DFT results

GGA-PBEsol predicts that CdCoAl4O8 (F-43m) has an E<sub>form</sub> of -2.43 eV atom⁻¹.
PET-OMat-S (machine-learned potential) predicts that monoclinic LiAuBi<sub>2</sub>Se<sub>4</sub> (P2/m, monoclinic) has a V/N of 25.3 A^3/atom.
GGA-PBEsol gives Ti4NiCu3 (Pmm2) an E<sub>form</sub> of -0.20 eV atom⁻¹.
r²SCAN predicts that orthorhombic ordered Sn<sub>0.5</sub>Si<sub>0.5</sub>O<sub>2</sub> (Pmma, orthorhombic) has a V/N of 22.1 A^3/atom.
GGA-PBEsol predicts that CsInI3 (R-3) (+1.5% biaxial strain in the (0001) plane, other dimensions held) has a strain energy E<sub>s</sub> of 2.213 meV per atom and an average in-plane stress (tensile positive) of 0.588 GPa.
GGA-PBEsol gives rhombohedral Ca<sub>3</sub>Cu<sub>7</sub>MgZn (R-3m, rhombohedral) (R-3m site ordering, fraction of unlike pairs = 0%) a density of states within about 0.4 eV of the Fermi energy of 0.488 states/eV per atom and an energy per atom referenced to the R3m atomic arrangement of 5.499 meV per atom.
SCAN+rVV10 gives monoclinic Sc<sub>2</sub>AlGaN<sub>4</sub> (Pm, monoclinic) (at a pressure of 5 GPa) a hole effective mass m<sub>h</sub>* harmonically averaged over directions of 0.438 m₀.
PBEsol+DMFT predicts that cubic LuCo (Pm-3m, cubic) has a calculated bandgap of 0.00 eV.
HSE predicts that trigonal PbHg<sub>3</sub>SSe<sub>3</sub> (P3m1, trigonal) (ε<sub>biax</sub> = -4.5% in the (0001) plane) has a lattice strain perpendicular to the (0001) planes of 3.775 %.
DFT-LDA gives a free-standing 2D crystal of silver fluoride (strained -1% along both in-plane axes) a strain energy E<sub>s</sub> of 1.086 meV per atom and an average in-plane stress σ<sub>2D</sub> (+ tensile, − compressive) of -0.440 N/m.
SCAN predicts that β1-Cu3Al (Fm-3m) (-0.5% uniaxial strain along [111]) has a density of states within about 0.2 eV of the Fermi energy of 0.254 states/eV per atom and an avg. Fermi velocity v<sub>F</sub> of 12.24 10⁵ m/s.
MACE-MPA-0 (machine-learned potential) gives tetragonal Rh<sub>5</sub>GaP (P4/mmm, tetragonal) a V/N of 14.2 A^3/atom.